Calculated properties

Crystal	Space group	Case	Method	Result	measured
Be3PdS4	#131	-	r2SCAN	density 3.51 g/cm³; energy above competing phases 17 meV/atom; cohesive energy 4.43 eV/atom	-
ordered LiMg0.5Cd0.5	#216	-	r2SCAN	density 3.25 g/cm³; energy above competing phases -2 meV/atom; cohesive energy 1.67 eV/atom; states at Fermi level 0.35 per eV per atom	-
Lu3CuSiS7	#173	-	r2SCAN	density 6.01 g/cm³; energy above competing phases 22 meV/atom; cohesive energy 5.18 eV/atom	-
ZrHCl	R-3m	-	r2SCAN+rVV10	density 4.66 g/cm³; energy above competing phases 54 meV/atom; cohesive energy 4.49 eV/atom; states at Fermi level 0.27 per eV per atom	-
SrCuScSe3	#63	-	r2SCAN	density 5.27 g/cm³; energy above competing phases -28 meV/atom; cohesive energy 4.58 eV/atom	-
LiPd2Sb	Fm-3m	-	r2SCAN	density 8.97 g/cm³; energy above competing phases -24 meV/atom; cohesive energy 3.69 eV/atom; states at Fermi level 0.38 per eV per atom	-
NaBiTi2O6	Pmc21	-	r2SCAN	density 6.06 g/cm³; energy above competing phases 0 meV/atom; cohesive energy 5.63 eV/atom	Na0.5Bi0.5TiO3 (alloy, rhombohedral perovskite, R3c): density 6.01 g/cm³ (ceramic, X-ray density, powder XRD Rietveld)
In3AlSe4	R3m	-	r2SCAN+rVV10	density 5.03 g/cm³; energy above competing phases 59 meV/atom; cohesive energy 3.50 eV/atom	-
Pd5AgSe	#123	-	r2SCAN	density 10.53 g/cm³; energy above competing phases 2 meV/atom; cohesive energy 3.84 eV/atom; states at Fermi level 0.38 per eV per atom	-
In(NO3)2F	#2	-	r2SCAN+rVV10	density 3.34 g/cm³; energy above competing phases 8 meV/atom; cohesive energy 3.89 eV/atom	-
LaAl3	Pm-3m	no spin	r2SCAN+rVV10	density 4.20 g/cm³; cohesive energy 4.16 eV/atom; states at Fermi level 0.36 per eV per atom	LaAl3 (P63/mmc): density 4.12 g/cm³ (X-ray density)
Fe2N	Pnnm	-	r2SCAN	density 6.95 g/cm³; energy above competing phases 102 meV/atom; cohesive energy 4.71 eV/atom; states at Fermi level 0.53 per eV per atom	Fe2N (phase not stated): density 7.08 g/cm³ (X-ray density)
K2BeSe2	#72	-	r2SCAN+rVV10	density 3.11 g/cm³; cohesive energy 3.47 eV/atom	-
SmMgCuAs2	#156	-	r2SCAN	density 6.09 g/cm³; energy above competing phases 13 meV/atom	-
Ca3MgN	P63/mmc	-	r2SCAN+rVV10	density 1.93 g/cm³; cohesive energy 3.21 eV/atom	-
Ca3SnGe2Te6	#6	-	rev-vdW-DF2	density 5.19 g/cm³; energy above competing phases 28 meV/atom	-